{"formula": "VNbO5", "sg": "Pnma", "xc": "DFT-r2SCAN", "volume [Å³ per atom]": 16.5}
{"formula": "In2Ca3O6", "sg": "I4/mmm", "xc": "DFT-HSE06", "calculated band gap [eV]": 2.37}
{"formula": "Li3Sb", "sg": "Fm-3m", "xc": "HSE06 with spin-orbit coupling", "excess of the least direct gap over the band gap by HSE06 with spin-orbit coupling [eV]": 1.91, "narrowing of HSE06's band gap by spin-orbit coupling [eV]": 0.22}
{"formula": "Ta16Mg7SbO48", "sg": "Fmmm", "case": "element: Sb", "xc": "a learned potential, harmonic, on a structure that the potential relaxed and DFT didn't", "lowest optical phonon at Γ (negative if imaginary) by a learned potential [cm⁻¹]": -120, "highest phonon at Γ without the LO shift by a learned potential [cm⁻¹]": 853, "lowest phonon among the waves that double the cell (negative if imaginary) by a learned potential [cm⁻¹]": -548, "most imaginary phonon (negative, or 0 if there is none) by a learned potential [cm⁻¹]": -548, "top of the phonon spectrum by a learned potential [cm⁻¹]": 853}